Calculated properties

We ran r2SCAN meta-GGA on trigonal Sn$_2$LiNaSb$_2$ [P$\bar{3}$m1, trigonal] and found that its mass per unit volume is 4.70 g/cm^3, its signed distance to the hull of all other phases (positive above) is 69 meV atom⁻¹, its E$_{coh}$ is 2.64 eV atom⁻¹ and its density of states at the Fermi level is 0.05 per eV per atom. We ran r2SCAN meta-GGA on cubic Zn$_2$PdRh [Fm$\bar{3}$m, cubic] and found that its mass per unit volume is 10.43 g/cm^3, its E$_{coh}$ is 3.68 eV atom⁻¹ and its density of states at the Fermi level is 0.237 per eV per atom. When rhombohedral CaHfB$_2$O$_6$ [R$\bar{3}$, rhombohedral] is calculated with DFT (PBEsol), the mass per unit volume is 5.00 g/cm^3. When Li3MgPt2Ge2 [P-4m2] is calculated with r2SCAN meta-GGA, the mass per unit volume is 8.47 g/cm^3, the signed distance to the hull of all other phases (positive above) is 0 meV atom⁻¹, the E$_{coh}$ is 3.85 eV atom⁻¹ and the density of states at the Fermi level is 0.31 per eV per atom.